DFT results

Calculations on V₃B₄ (P-4m2, tetragonal) with DFT (r2SCAN) yield an intrinsic resistivity at 300 K of 10.1 μΩ-cm.
Measurements on Mo2B (CuAl2 type, I4/mcm) find a resistivity of 40 μΩ cm. With DFT (r2SCAN), we obtain for dimolybdenum boride (I4/m, tetragonal) an intrinsic resistivity at 300 K of 30.7 μΩ-cm.
Calculations on V2H (C2/m) with DFT (r2SCAN) yield an intrinsic resistivity at 300 K of 21.9 μΩ-cm.
Calculations on AlYSi (Cmcm, orthorhombic) with DFT (PBEsol) yield an intrinsic resistivity at 300 K of 16.8 μΩ-cm.
With DFT (r2SCAN), we obtain for NiTbSi₂ (Cmcm, orthorhombic) an intrinsic resistivity at 300 K of 18.7 μΩ-cm.
With DFT (r2SCAN), we obtain for TaNb2Sn (Ama2) an intrinsic resistivity at 300 K of 165.4 μΩ-cm.
Calculations on Ag₉Ti₄C₃ (P-3m1, trigonal) with DFT (r2SCAN) yield an intrinsic resistivity at 300 K of 9.3 μΩ-cm.
With DFT (PBEsol), we obtain for Ti₄Mg₃N₇ (C2/m, monoclinic) an intrinsic resistivity at 300 K of 43.2 μΩ-cm.
Calculations on skutterudite nickel triphosphide with DFT (r2SCAN) yield an intrinsic resistivity at 300 K of 66.4 μΩ-cm.
Calculations on BeNbZrB₃ (P3m1, trigonal) with DFT (r2SCAN) yield an intrinsic resistivity at 300 K of 12.1 μΩ-cm.
Calculations on Sc₄SiPS₂ (I4/mmm, tetragonal) with DFT (r2SCAN) yield an intrinsic resistivity at 300 K of 18.9 μΩ-cm.
Calculations on Y₃C₁₂Se₂ (P-3m1, trigonal) with DFT (PBEsol) yield an intrinsic resistivity at 300 K of 43.6 μΩ-cm.
Calculations on ZrSc₆N₇ (R-3, rhombohedral) with DFT (r2SCAN) yield an intrinsic resistivity at 300 K of 12.6 μΩ-cm.
Calculations on YB₂C₂ (I4/mcm, tetragonal) with DFT (PBEsol) yield an intrinsic resistivity at 300 K of 13.3 μΩ-cm.
Calculations on TlPd₅As (P4/mmm, tetragonal) with DFT (r2SCAN) yield an intrinsic resistivity at 300 K of 14.6 μΩ-cm.
With DFT (r2SCAN), we obtain for Ga₂Sc (Imma, orthorhombic) an intrinsic resistivity at 300 K of 26.3 μΩ-cm.
Calculations on Ti₅HfO₆ (P-62m, hexagonal) with DFT (r2SCAN) yield an intrinsic resistivity at 300 K of 30.9 μΩ-cm.
Calculations on V₄TiB₆ (Cmmm, orthorhombic) with DFT (r2SCAN) yield an intrinsic resistivity at 300 K of 13.4 μΩ-cm.
With DFT (r2SCAN), we obtain for TiTa3 (R3m) an intrinsic resistivity at 300 K of 69.4 μΩ-cm.
Calculations on dicalcium nitride (R-3m, rhombohedral) with DFT (r2SCAN) yield an intrinsic resistivity at 300 K of 9.8 μΩ-cm.
Calculations on Li2Pd4As (P4/mmm) with DFT (r2SCAN) yield an intrinsic resistivity at 300 K of 27.7 μΩ-cm.
Calculations on SrC₆F (P-6m2, hexagonal) with DFT (PBEsol) yield an intrinsic resistivity at 300 K of 7.3 μΩ-cm.
Calculations on SnIn₇O₁₂ (R-3, rhombohedral) with DFT (r2SCAN) yield an intrinsic resistivity at 300 K of 12.8 μΩ-cm.
With DFT (r2SCAN), we obtain for Ag₃Pd₂Hf (P4/mmm, tetragonal) an intrinsic resistivity at 300 K of 14.8 μΩ-cm.
Calculations on Pt2HgSb (Pbcm) with DFT (r2SCAN) yield an intrinsic resistivity at 300 K of 17.0 μΩ-cm.
Calculations on Pd₄Ta (I4/m, tetragonal) with DFT (r2SCAN) yield an intrinsic resistivity at 300 K of 33.9 μΩ-cm.
With DFT (r2SCAN), we obtain for Zr₈C₃N₄ (C2/m, monoclinic) an intrinsic resistivity at 300 K of 23.3 μΩ-cm.
Calculations on AlZn₄Cu₅ (R-3m, rhombohedral) with DFT (r2SCAN) yield an intrinsic resistivity at 300 K of 4.4 μΩ-cm.
Calculations on Zr₂O (P-31m, trigonal) with DFT (r2SCAN) yield an intrinsic resistivity at 300 K of 45.5 μΩ-cm.
With DFT (r2SCAN), we obtain for fluorite-type scandium dihydride an intrinsic resistivity at 300 K of 14.8 μΩ-cm.
With DFT (r2SCAN), we obtain for HfNb4C4N (I4/mmm) an intrinsic resistivity at 300 K of 36.6 μΩ-cm.
With DFT (r2SCAN), we obtain for Ge4Te5 (P-3m1) an intrinsic resistivity at 300 K of 85.0 μΩ-cm.